DFT results

Formula; Space group; Theory; Result
TbZnSn; P6₃/mmc; DFT (r2SCAN); "occupation n_5p per Sn atom 3.5; centroid of the occupied Sn 5p PDOS (EF = 0) -2.66 eV"
Ca₂ZnSb₂; Cmc2₁; r²SCAN+rVV10; "occupation n_3d per Zn atom 10; band center ε_3d − E_VBM of occupied Zn states -7.56 eV; occupation n_5s per Sb atom 1.8; band center ε_5s − E_VBM of occupied Sb states -9.30 eV; occupation n_5p per Sb atom 4.8; band center ε_5p − E_VBM of occupied Sb states -2.22 eV"
Y₆CN₂; C2/m; r²SCAN+rVV10; "occupation n_4d per Y atom 1.8; centroid of the occupied Y 4d PDOS (EF = 0) -1.94 eV; occupation n_2p per C atom 3.3; centroid of the occupied C 2p PDOS (EF = 0) -2.08 eV; occupation n_2p per N atom 4.1; centroid of the occupied N 2p PDOS (EF = 0) -3.67 eV"
C₁₈H₂₆CuN₄O₄S₂; P1̄; r²SCAN+rVV10; "occupation n_2p per N atom 4.0; band center ε_2p − E_VBM of occupied N states -5.02 eV; occupation n_1s per H atom 0.7; band center ε_1s − E_VBM of occupied H states -6.42 eV; occupation n_3d per Cu atom 9.3; band center ε_3d − E_VBM of occupied Cu states -2.08 eV"
NiGa2Al6; Immm; DFT (r2SCAN); "occupation n_3p per Al atom 2.0; centroid of the occupied Al 3p PDOS (EF = 0) -4.24 eV"
GdSbTe₃; R3m; r²SCAN+rVV10; "occupation n_5s per Te atom 1.8; band center ε_5s − E_VBM of occupied Te states -10.79 eV; occupation n_5p per Te atom 4.4; band center ε_5p − E_VBM of occupied Te states -2.27 eV"
Pd₅ZnSe; P4/mmm; DFT (r2SCAN); "occupation n_4d per Pd atom 9.3; centroid of the occupied Pd 4d PDOS (EF = 0) -2.77 eV; occupation n_3d per Zn atom 10; centroid of the occupied Zn 3d PDOS (EF = 0) -6.87 eV; occupation n_4p per Se atom 4.3; centroid of the occupied Se 4p PDOS (EF = 0) -5.48 eV"
Cs₈Sb₂S; Immm; r²SCAN+rVV10; "occupation n_5p per Cs atom 6.0; band center ε_5p − E_VBM of occupied Cs states -10.03 eV; occupation n_5s per Sb atom 1.8; band center ε_5s − E_VBM of occupied Sb states -7.16 eV; occupation n_5p per Sb atom 4.8; band center ε_5p − E_VBM of occupied Sb states -0.40 eV"
SrPdPt₂Si₂; P3̄m1; DFT (r2SCAN); "occupation n_4d per Pd atom 9.3; centroid of the occupied Pd 4d PDOS (EF = 0) -3.48 eV; occupation n_5d per Pt atom 9.0; centroid of the occupied Pt 5d PDOS (EF = 0) -4.07 eV; occupation n_3p per Si atom 3.0; centroid of the occupied Si 3p PDOS (EF = 0) -3.98 eV"
CaSc₂Pd₄Ge₄; Immm; DFT (r2SCAN); "occupation n_4p per Ge atom 3.2; centroid of the occupied Ge 4p PDOS (EF = 0) -3.18 eV"
FrCuPaSe₃; Cmcm; r²SCAN+rVV10; "occupation n_3d per Cu atom 9.7; band center ε_3d − E_VBM of occupied Cu states -2.72 eV; occupation n_6d per Pa atom 2.5; occupation n_5f per Pa atom 1.9; band center ε_5f − E_VBM of occupied Pa states -1.02 eV; occupation n_4p per Se atom 4.6"
KCeF₅; Immm; DFT (r2SCAN); "occupation n_3p per K atom 6.0; band center ε_3p − E_VBM of occupied K states -8.91 eV; occupation n_5d per Ce atom 1.2; band center ε_5d − E_VBM of occupied Ce states -1.80 eV; occupation n_4f per Ce atom 0.8; band center ε_4f − E_VBM of occupied Ce states -0.73 eV"
RbInMo₂O₈; Pnma; DFT (r2SCAN); "occupation n_4p per Rb atom 6.0; band center ε_4p − E_VBM of occupied Rb states -7.98 eV; occupation n_5s per In atom 0.5; band center ε_5s − E_VBM of occupied In states -5.18 eV; occupation n_5p per In atom 0.7; band center ε_5p − E_VBM of occupied In states -3.53 eV"
CoIn₂SnO₆; R3; r²SCAN+U; "occupation n_5s per Sn atom 0.7; band center ε_5s − E_VBM of occupied Sn states -6.78 eV; occupation n_5p per Sn atom 0.9; band center ε_5p − E_VBM of occupied Sn states -4.21 eV; occupation n_2p per O atom 5.0; band center ε_2p − E_VBM of occupied O states -2.80 eV"
CoSbAs; Pmn2₁; DFT (r2SCAN); "occupation n_3d per Co atom 8.0; centroid of the occupied Co 3d PDOS (EF = 0) -1.78 eV; occupation n_5s per Sb atom 1.7; centroid of the occupied Sb 5s PDOS (EF = 0) -9.43 eV; occupation n_5p per Sb atom 3.2; centroid of the occupied Sb 5p PDOS (EF = 0) -3.52 eV"
Ca₂Cu₃P₄; Ibam; DFT (r2SCAN); "occupation n_3d per Cu atom 9.7; centroid of the occupied Cu 3d PDOS (EF = 0) -3.79 eV; occupation n_3p per P atom 4.2; centroid of the occupied P 3p PDOS (EF = 0) -4.13 eV"